Calculated properties

* C2Hf3N3Ti2 in R-3m, neutral Ti-on-Hf antisite defect (Ti_{Hf}) (next to 6 C), 40-atom cell, chemical potentials of the pure elements: r²SCAN+rVV10 formation energy E_f 0.2 eV
* Sc3Al3N2O6 in C2/m, neutral Sc vacancy (6-fold site), 28-atom cell: DFT-HSE06 calculated max. energy gap near E_F 1.324 eV, calculated energy separation between the highest filled and lowest empty states 0.994 eV, total spin moment m_s of the cell 3 μ_B, largest single-site spin moment (m_max) 0.681 μ_B